When the (11-20) surface of BaCaGa4P4 (P-3m1) (3.9 Å film) is calculated with DFT-r2SCAN, the ionization potential is 3.4 eV. When the (001) surface of ZrTiO4 (zirconium titanate) (P2_1) (film 10.3 angstroms in thickness) is calculated with PBE+U, the ionization potential is 4.1 eV. When the Na5Cl3Br2 (100) surface (C2/m) (film 9.1 angstroms in thickness) is calculated with PBE+D3, the ionization potential is 6.4 eV. We ran revTPSS on a (110) film of YScN2 (about 10 Å thick ({100} on the underlying cubic axes), with Al for the outermost Y) and found that its ionization potential is 4.6 eV. When the trigonal strontium digermanide (11-20) surface (film 4.1 angstroms in thickness) is calculated with DFT-HSE06, the ionization potential is 3.9 eV. We ran DFT-PBE on the chalcopyrite zinc germanium diphosphide (110) surface (film 3.8 angstroms in thickness) and found that its ionization potential is 5.7 eV. Measurements on SiO2 (amorphous) find an ionisation energy of 9.4 eV. When the (0001) surface of quartz (silicon(IV) oxide) (P3_221) (film 9.1 angstroms in thickness) is calculated with WC, the ionization potential is 8.1 eV. When a 2D slab of SnGeSeTe (Pm) (N = 2 layers) is calculated with DFT-PBE (remark: doubtful), the ionization potential is 4.8 eV.